First-principles data

We ran r2SCAN meta-GGA on Zr segregated at the Σ7 (321)[$\bar{1}$11] symmetric tilt grain boundary in fcc Rh (solute at the most compressed Rh site of the GB, 1 atom per 0.81 nm²) (remark: this method missed its lab check) and found that its segregation energy from substitutional solution in bulk rhodium (negative when the solute is bound) is 0.11 eV.

We ran r2SCAN meta-GGA on Mo at the coincidence interface of Rh(111) with TiN(001) (substituting on the most open Rh site, one solute atom per 1.00 nm², matched at 16:11 surface cells, rotated by 4.3°, TiN strained by 2.4% and -0.8%) (remark: not checked against measurements; an idealized interface, with no sites tried inside the TiN) and found that its segregation energy from substitutional solution in bulk rhodium (negative when the solute is bound) is -0.05 eV.